Computed values

amorphous indium gallium oxide with an atomic In:Ga ratio of 1:5, O atom (neighbours Ga at 1.90 Å (which has 4 O), Ga at 1.90 Å (3 O), Ga at 1.97 Å (5 O); 2.42 Å from the defect) at an O vacancy holding one H (charge -1; as H on metal; the missing O was bonded to 3 Ga; nearest metals Ga at 1.7 Å, Ga at 1.8 Å, Ga at 2.2 Å, In at 3.2 Å and Ga at 3.4 Å); HSE06 on r2SCAN geometries (remark: such values missed their lab check; a learned potential made the glass; metals trap two of the electrons, and in HSE06 such forms are almost never as stable as charge +1); quadrupole coupling C_Q of ¹⁷O: 6.49 MHz; field-gradient asymmetry η: 0.67